Calculated properties

DFT-LDA predicts that ScSbSe3 (R3m, No. 160) has a lowest zone-center optical phonon frequency (negative if imaginary) of 59.36 cm⁻¹.
SevenNet-l3i5 (machine-learned potential) gives CsInSn2O6 (P4/mmm, No. 123) a lowest zone-center optical phonon frequency (negative if imaginary) of -159.5 cm⁻¹.
DFT-LDA gives Mg2AsI (R3m, No. 160) ((0001) in-plane biaxial strain of +3%, no out-of-plane cell relaxation) a lowest zone-center optical phonon frequency (negative if imaginary) of 38.04 cm⁻¹.
DFT (PBE) predicts that V2MnCoAs2 (R3m, No. 160) has a lowest zone-center optical phonon frequency (negative if imaginary) of 142.4 cm⁻¹.
rev-vdW-DF2 gives Sn2Ge2Se3Te (Pm) a lowest zone-center optical phonon frequency (negative if imaginary) of 26.81 cm⁻¹.
GFN1-xTB (tight binding) predicts that ordered Al0.75In0.25P (P-43m, No. 215) ((001) biaxial strain, ε = -0.5%) has a lowest zone-center optical phonon frequency (negative if imaginary) of 78.09 cm⁻¹.
DFT (PBE) predicts that ordered Cd0.5Zn0.5S (R3m, No. 160) has a lowest zone-center optical phonon frequency (negative if imaginary) of 54.42 cm⁻¹.
PET-MAD-S 1.6+D3(BJ) (machine-learned potential) gives ordered In0.875Ga0.125Te0.125Se0.875 (P3m1, No. 156) a lowest zone-center optical phonon frequency (negative if imaginary) of 11.54 cm⁻¹.